optB88-vdW gives Zr10NbW in No. 2 (remark: doubtful: it includes the strain energy of another functional's geometry) an enthalpy of formation of 0.05 eV atom⁻¹.

MS-B86bl gives Fe4Ni2GaPb in No. 115 (remark: doubtful: it includes the strain energy of another functional's geometry) an enthalpy of formation of 0.03 eV atom⁻¹.

PET-OMat-S (machine-learned potential) predicts that Fe2Pd6CuAg in No. 8 has an enthalpy of formation of -0.06 eV atom⁻¹.

rev-vdW-DF2 gives Ge3Cl4Br2 in P-3m1 an enthalpy of formation of -0.88 eV atom⁻¹.

hybrid DFT (HSE06) predicts that MgTiCl6 in No. 147 has an enthalpy of formation of -1.77 eV atom⁻¹.

Measurements on Li3N (P6/mmm) find a formation enthalpy of -164.6 kJ/mol, or -0.4265 eV/atom (298 K). hybrid DFT (HSE06) predicts that Li3N in P6/mmm has an enthalpy of formation of -0.40 eV atom⁻¹.

r2SCAN+D3(BJ) predicts that ZrTiSe6 in No. 2 has an enthalpy of formation of -1.10 eV atom⁻¹.

r2SCAN+SOC predicts that Sc4ZrAg in P4/mmm has an enthalpy of formation of -0.06 eV atom⁻¹.